Computed values

crystal & space group & theory & remark & heat of formation [eV/atom] \\
\hline
BeCd$_{2}$S$_{4}$Zn & R3m & HSE06 & - & -0.8 \\
TiMo4 & R-3m & r²SCAN+rVV10 & - & -0.1 \\
O$_{2}$SeSr$_{4}$Te & Amm2 & HSE06 & - & -2.3 \\
Ta$_{5}$Ti$_{2}$ & I4/mmm & SevenNet-l3i5 (machine-learned potential) & - & 0.0 \\
Nb$_{6}$S$_{3}$Se$_{2}$Si$_{3}$Te & P31m & LDA & doubtful: it includes the strain energy of another functional's geometry & -0.7 \\
PVS4 & C2/m & rVV10 & - & -0.6 \\
BrCaEuP & P2/m & r²SCAN & - & -1.9 \\
Ca$_{5}$Pd$_{4}$Rh & P4/mmm & SCAN+rVV10 & doubtful: it includes the strain energy of another functional's geometry & -0.6 \\